## NaLiSn2N2 [Pmn21]
r2SCAN+rVV10 results
density: 5.00 g/cm³
energy above competing phases: 36 meV/atom
cohesive energy: 3.46 eV/atom

## K1 S16 Sc12 [R-3m, no. 166]
r2SCAN+rVV10 results
density: 2.82 g/cm³
cohesive energy: 5.61 eV/atom
states at Fermi level: 0.262 per eV per atom

## Li1 Mg5 O30 Ti12 [Amm2, no. 38]
r2SCAN results
density: 3.60 g/cm³
energy above competing phases: 31 meV/atom
cohesive energy: 6.35 eV/atom

## Au1 Cu1 Sr1 [P6_3/mmc, no. 194]
r2SCAN results
density: 8.12 g/cm³
cohesive energy: 3.52 eV/atom
states at Fermi level: 0.348 per eV per atom

## Ca4 Mg1 O5 [R-3m, no. 166]
r2SCAN results
density: 3.43 g/cm³
energy above competing phases: 58 meV/atom
cohesive energy: 5.54 eV/atom

## N2 O1 Ti2 [P1, no. 1]
r2SCAN+rVV10 results
density: 4.46 g/cm³
energy above competing phases: 62 meV/atom
cohesive energy: 6.65 eV/atom

## Co2CuTe [P-3m1]
r2SCAN results
density: 7.57 g/cm³
energy above competing phases: 163 meV/atom
cohesive energy: 3.82 eV/atom
states at Fermi level: 0.59 per eV per atom

## Al1 As3 In2 [C222_1, no. 20]
r2SCAN+rVV10 results
density: 5.10 g/cm³
energy above competing phases: 4 meV/atom
cohesive energy: 3.48 eV/atom

## K3Ni5ZnAs6 [Imm2]
r2SCAN+rVV10 results
density: 5.16 g/cm³
energy above competing phases: 59 meV/atom
cohesive energy: 3.56 eV/atom
states at Fermi level: 0.54 per eV per atom

## Ga2 K1 O6 Ru1 [Cmcm, no. 63]
r2SCAN+rVV10 results
density: 4.32 g/cm³
energy above competing phases: 88 meV/atom
cohesive energy: 4.80 eV/atom

## In2AsTe [P-3m1]
r2SCAN+rVV10 results
density: 5.58 g/cm³
energy above competing phases: 29 meV/atom
cohesive energy: 3.09 eV/atom

## MgZnTe2 [P3m1]
optB86b-vdW results
density: 4.67 g/cm³
energy above competing phases: 91 meV/atom

## O6 S1 Y2 [C2/c, no. 15]
r2SCAN results
density: 4.79 g/cm³
energy above competing phases: -56 meV/atom
cohesive energy: 6.09 eV/atom

## CaLaAsTe [P4/mmm]
PBEsol results
density: 5.30 g/cm³
energy above competing phases: 74 meV/atom
states at Fermi level: 0.02 per eV per atom

## Sr5BiCuTi5O18 [P3]
r2SCAN results
density: 5.72 g/cm³
energy above competing phases: 29 meV/atom
cohesive energy: 6.00 eV/atom

## Nb2InN [P63/mmc]
r2SCAN results
density: 8.40 g/cm³
energy above competing phases: 116 meV/atom
cohesive energy: 5.69 eV/atom
states at Fermi level: 0.46 per eV per atom

## SrThSb [P4/nmm]
r2SCAN+rVV10 results
density: 7.14 g/cm³
cohesive energy: 4.54 eV/atom
states at Fermi level: 0.681 per eV per atom

## Cu1 Si1 Tb1 [P6_3/mmc, no. 194]
r2SCAN results
density: 7.43 g/cm³
energy above competing phases: -62 meV/atom
states at Fermi level: 0.39 per eV per atom

## Ga3 Li1 Ni4 O16 Rh4 [P-4m2, no. 115]
r2SCAN results
density: 6.38 g/cm³
energy above competing phases: 29 meV/atom
cohesive energy: 4.80 eV/atom
states at Fermi level: 0.52 per eV per atom

## TiV4W8Hg2 [P21/m]
r2SCAN results
density: 14.53 g/cm³
energy above competing phases: 12 meV/atom
cohesive energy: 5.95 eV/atom
states at Fermi level: 0.43 per eV per atom

## Al1 Rb6 Sb3 [P2_1/m, no. 11]
r2SCAN+rVV10 results
density: 3.79 g/cm³
energy above competing phases: -37 meV/atom
cohesive energy: 2.28 eV/atom

## Ba1 Na1 Pd1 [Pnma, no. 62]
r2SCAN results
density: 4.99 g/cm³
energy above competing phases: 70 meV/atom
cohesive energy: 2.73 eV/atom
states at Fermi level: 0.30 per eV per atom

## Cu1 N1 Sr1 [Pnma, no. 62]
r2SCAN results
density: 5.15 g/cm³
energy above competing phases: -45 meV/atom
cohesive energy: 4.04 eV/atom

## Pd3 Pt3 Si1 Sn2 [P-62m, no. 189]
r2SCAN results
density: 13.22 g/cm³
cohesive energy: 5.10 eV/atom
states at Fermi level: 0.18 per eV per atom